Crystal & Case & Method & Remark & Intrinsic domain-wall motion barrier (no defect) for the same wall area [eV] \\
\hline
In in place of Zn at the 180° domain wall on (21-30) in wurtzite ZnO & an IDB* with a kink every 2½ cells, whose step moves those kinks, charge +1, one defect per 89 Å² of wall & HSE06 on r2SCAN+rVV10 geometries & not checked against measurements & 0.486 \\
substitutional Cd on the Al site at the 180° domain wall lying in the (11-20) plane of wurtzite AlN & armchair inversion domain boundary, defect charge state -1, one defect per 107 Å² of wall area, wall kept planar as it moves & r2SCAN on r2SCAN+rVV10 geometries & not checked against measurements & 2.048 \\
a vacancy of O at the 180° domain wall on (110) in tetragonal PbTiO3 & with a and b clamped to SrTiO3, charge +2, defect at (0.5, 0.5, 0) of the non-polar parent's cell, one defect per 91 Å² of wall & r2SCAN on r2SCAN+rVV10 geometries & not checked against measurements & 0.353 \\
substitutional O on the N site at the 180° domain wall lying in the (11-20) plane of wurtzite GaN & armchair inversion domain boundary, defect charge state +1, one defect per 114 Å² of wall area, wall kept planar as it moves & PBEsol on r2SCAN+rVV10 geometries & not checked against measurements & 2.176 \\
substitutional F on the N site at the 180° domain wall lying in the (21-30) plane of wurtzite GaN & IDB* wall with one kink per 2.5 unit cells, moving by kink propagation, q = +2, wall area per defect 87 Å² & LDA on r2SCAN+rVV10 geometries & not checked against measurements & 1.146 \\
N in place of O at the 180° domain wall on (010) in polar orthorhombic (Pca21) HfO2 & with the tetragonal pattern kept and the polar layers in register, at -2% biaxial strain across the polar axis, charge -1, defect at (0.25, 0.75, 0.25) of the non-polar parent's cell, 3-fold O site, one defect per 52 Å² of wall, wall moving with oxygen staying in its cation tetrahedron & r2SCAN+rVV10 & not checked against measurements & 0.163 \\
Gd on the Hf sublattice at the 180° domain boundary on (110) in polar orthorhombic HfO2 (Pca2_1, No. 29) & tetragonal order reversed, polar layers in registry, q = -1 e, defect site (0, 0, 0) referred to the non-polar parent cell, 1 defect / 73 Å² of wall, O-through-cation-plane wall motion & r2SCAN+rVV10 & not checked against measurements; depends on the cell's width & 0.264 \\